DFT results

monoclinic Hf₂InTe₄ in #10, Nb_Hf center (site 1 of 2), substituted fraction x = 1/8 | r2SCAN | length of lattice vector a 6.891 angstrom | b 4.008 angstrom | lattice constant c 8.600 angstrom | doped-site bond distance d_avg, averaged over the 6 nearest neighbours 2.893 angstrom | relative change in mean atomic volume -0.758 %